transition-state theory on HSE06-D3(BJ)//r2SCAN+rVV10 predicts that the reaction SiH2Cl* → SiH2* + Cl* (decomposition of an adsorbed fragment; the group's Cl moves to a surface Si atom that is three or more bonds from its site, and its Si atom bonds to a surface Si atom that is bonded to its site) at two neighbouring rebonded atoms at a step's foot (Si-SiH2Cl and Si-Cl) on otherwise clean silicon (001) surface with (2×1) terraces separated by rebonded SB steps (A = 4.73 nm² per surface cell) (remark: r2SCAN+rVV10 missed its lab check on barriers; a bare dimer is flat rather than buckled in some state; its electronic state is in doubt; the steps were kept buckled, though a level form with spins is lower in some methods) has a log10 k (k in s⁻¹) at 400 °C of 4.9, a log10 k (k in s⁻¹) at 600 °C of 6.8, a log10 k (k in s⁻¹) at 800 °C of 8.0 and a log10 k (k in s⁻¹) at 1000 °C of 8.8. transition-state theory on rev-vdW-DF2//r2SCAN+rVV10 gives the reaction OH* + CF3COOH → O2CCF3* + H2O (surface group's replacement) on amorphous SiO$_2$ surface with an OH density of 4.1 nm⁻² (A = 1.45 nm² per surface cell) (remark: not checked against measurements; one patch of a glass that a learned potential made) a lg(k/s⁻¹), adsorbed state → TS, at 300 °C of 2.0 and a lg(k/s⁻¹), adsorbed state → TS, at 400 °C of 3.4.